1. F at the Σ11 (113)[1-10] symmetric tilt grain boundary of fcc Au, 1 solute atom per 0.71 nm²: DFT (r2SCAN) (remark: this method missed its lab check) E_seg,min (from a bulk Au substitutional site, negative if bound) -0.12 eV